Simulation summary

SevenNet-0 (machine-learned potential) predicts that In₂GeSiO₇ in Cm, monoclinic (biaxial ε∥ = -0.8%, (100) plane) has a volume of 12.8 Å³ per atom.
PET-OMat-S (machine-learned potential) gives Ce₃HfO₈ in P4/mmm, tetragonal (pressurized to 3 GPa) a volume of 12.7 Å³ per atom.
r2SCAN gives SnSi₄Ge₅ in I4̄, tetragonal (-0.8% [001] uniaxial strain) a mean transverse strain ε_trans of 0.216 %.
r2SCAN predicts that CdHgSe₂ in R3m, rhombohedral (-3% (0001) biaxial strain, out-of-plane dimension fixed) has an average nearest-neighbour interatomic distance of 2.612 Å, a minimum distance from Se to its nearest neighbors of 2.606 Å and a largest Se–ligand distance in the first coordination shell of 2.628 Å.